GaInP2 [P3m1], +1.2% uniaxial strain along [0001] / LAK / strain energy E_s: 1.232 meV atom⁻¹ / axial stress under uniaxial loading (tensile positive): 1.417 GPa